crystal	case	functional	shortest interfacial O–Rh bond, adsorbate O to surface Rh [Å]
atomic oxygen adsorbed on rhodium (111) with oxygen preadsorbed at 10.2 atoms/nm²	1.57 nm² cell	rev-vdW-DF2	1.98